Simulation summary

## L12 AgPt3, +2.25% uniaxial strain along [111]
r2SCAN meta-GGA results
electronic density of states near the Fermi level (within about 0.2 eV): 0.895 states/eV per atom
avg. Fermi velocity v_F: 4.197 10⁵ m/s
ΔE vs. the undeformed cell: 5.094 meV/atom
uniaxial stress σ (positive in tension): 4.616 GPa

## Nb2Te6W (C2/m)
DFT-LDA results
remark: doubtful
electronic density of states near the Fermi level (within about 0.2 eV): 0.336 states/eV per atom

## CSi7Sn2 (R3m)
DFT (PBEsol) results
electronic density of states near the Fermi level (within about 0.2 eV): 0.119 states/eV per atom

## CdTlSbS (R3m)
HSE06 hybrid DFT results
electronic density of states near the Fermi level (within about 0.2 eV): 0.031 states/eV per atom

## C2N2NbTi3 (R3m)
BEEF-vdW results
electronic density of states near the Fermi level (within about 0.2 eV): 0.383 states/eV per atom

## Co3Ni2Pd (P3m1)
r2SCAN meta-GGA results
electronic density of states near the Fermi level (within about 0.2 eV): 0.901 states/eV per atom
spin polarisation near the Fermi level: -68.00 %
highest spin magnetic moment among all atomic sites: 1.981 μB

## CCr2Sc2Si2 (C2/m), at 16 GPa
DFT (PBEsol) results
electronic density of states near the Fermi level (within about 0.2 eV): 0.352 states/eV per atom

## YMn2Ga2 (I4/mmm)
SCAN+rVV10 results
remark: not the ground state
electronic density of states near the Fermi level (within about 0.2 eV): 0.677 states/eV per atom
spin polarisation near the Fermi level: -15.57 %
highest spin magnetic moment among all atomic sites: 3.761 μB

## Ni7Si (Fm-3m)
DFT (PBEsol) results
electronic density of states near the Fermi level (within about 0.2 eV): 1.286 states/eV per atom
spin polarisation near the Fermi level: -61.21 %
highest spin magnetic moment among all atomic sites: 0.563 μB

## La2Pt5Si2 (P4/mmm), on the lattice of Y2Pt5Si2
r2SCAN meta-GGA results
remark: doubtful
electronic density of states near the Fermi level (within about 0.2 eV): 0.454 states/eV per atom

## PtRhScSn (I-4m2)
WC results
electronic density of states near the Fermi level (within about 0.2 eV): 0.447 states/eV per atom
avg. Fermi velocity v_F: 2.804 10⁵ m/s

## CoLaSi (P4/nmm)
r2SCAN meta-GGA results
electronic density of states near the Fermi level (within about 0.2 eV): 0.449 states/eV per atom
spin polarisation near the Fermi level: 28.36 %
highest spin magnetic moment among all atomic sites: 0.532 μB

## Sc2TiGe (Cmcm)
AM05 results
electronic density of states near the Fermi level (within about 0.2 eV): 1.230 states/eV per atom
spin polarisation near the Fermi level: -5.42 %
highest spin magnetic moment among all atomic sites: 1.321 μB

## CaNi2Sb2 (I4/mmm)
HSE06 hybrid DFT results
electronic density of states near the Fermi level (within about 0.2 eV): 0.327 states/eV per atom

## Al2Ga2Lu (I4/mmm)
AM05 results
electronic density of states near the Fermi level (within about 0.2 eV): 0.393 states/eV per atom

## TiC (titanium carbide) (P-6m2)
r2SCAN meta-GGA results
electronic density of states near the Fermi level (within about 0.2 eV): 0.169 states/eV per atom
avg. Fermi velocity v_F: 2.572 10⁵ m/s

## HgPbTe3Zn (I4mm), at 3 GPa
HSE06 hybrid DFT results
electronic density of states near the Fermi level (within about 0.2 eV): 0.347 states/eV per atom

## Mo3NiPt2Si3 (P3m1)
HSE06 hybrid DFT results
electronic density of states near the Fermi level (within about 0.2 eV): 0.345 states/eV per atom
Hill-averaged shear modulus G_H: 36.22 GPa
Young's modulus (Voigt–Reuss–Hill average): 102.4 GPa
C11: 240.0 GPa
C12: 199.9 GPa
C13: 152.0 GPa

## Ta6V2Pd (Immm), +1.5% uniaxial strain along [010]
DFT (PBEsol) results
electronic density of states near the Fermi level (within about 0.2 eV): 0.901 states/eV per atom
ΔE vs. the undeformed cell: 2.317 meV/atom
uniaxial stress σ (positive in tension): 2.801 GPa

## CSi5Sn4 (R3m), +1% biaxial strain in the (11-20) plane
DFT-LDA results
electronic density of states near the Fermi level (within about 0.2 eV): 0.085 states/eV per atom

## PaRu2In (Fm-3m), +0.8% biaxial strain in the (001) plane
rVV10 results
remark: doubtful: the average over energy may be far from the value at the Fermi level itself, and can even change the other way
electronic density of states near the Fermi level (within about 0.2 eV): 1.004 states/eV per atom
avg. Fermi velocity v_F: 1.365 10⁵ m/s

## Pd5Cu (Cmmm), -0.75% biaxial strain in the (001) plane
DFT (PBEsol) results
electronic density of states near the Fermi level (within about 0.2 eV): 1.380 states/eV per atom
ΔE vs. the undeformed cell: 1.082 meV/atom
mean in-plane stress σ_∥ (positive = tensile): -1.380 GPa

## FeMn3Pt4 (P4/mmm)
HISS results
remark: not the ground state
electronic density of states near the Fermi level (within about 0.2 eV): 0.190 states/eV per atom
spin polarisation near the Fermi level: -8.10 %
highest spin magnetic moment among all atomic sites: 4.477 μB

## Hg6Mg2Sr (Immm), on the lattice of SrMg2Zn6
r2SCAN meta-GGA results
electronic density of states near the Fermi level (within about 0.2 eV): 0.358 states/eV per atom